Formula & Symmetry & System & Theory & Result \\
\hline
Si₃Ge₂C₃ & Cmm2, #35 & point defect P_Si (next to 3 C and 1 Si), 8.33% P doping & GGA-PBE & calculated HOMO-LUMO gap 0.000 eV \\
potassium gold fluoride KAuF₄ & I4/mcm, #140 & neutral point defect Fᵢ, supercell size: 24 atoms & HSE06@PBE & calculated HOMO-LUMO gap 2.295 eV; total spin moment ms of the cell 1 μB; largest on-site spin moment 0.370 μB \\
GaGe₈Si₃ & P1, #1 & middle one of the dopant pairs & PW91 & calculated HOMO-LUMO gap 0.000 eV \\
Ga₃SbAs₂ & P3m1, #156 & - & vdW-DF & calculated HOMO-LUMO gap 0.000 eV \\